Benchmark for scheelite-type HfSiO4

Lattice constant c: calculated: r2SCAN 10.46 Å; PBE 10.52 Å; PBEsol 10.41 Å | expt.: 10.433 Å (scheelite type)
Density: calculated: HSE06 7.73 g/cm³; r²SCAN+rVV10 7.76 g/cm³; PBE0 7.73 g/cm³; LDA 7.95 g/cm³; r²SCAN0 7.83 g/cm³; r2SCAN 7.71 g/cm³; PBE 7.583 g/cm³; PBEsol 7.749 g/cm³; HSEsol 7.89 g/cm³ | expt.: 7.76 g/cm³ (scheelite type)
Lattice constant a: calculated: PBEsol 4.72 Å; r2SCAN 4.72 Å; PBE 4.747 Å | expt.: 4.719 Å (scheelite type)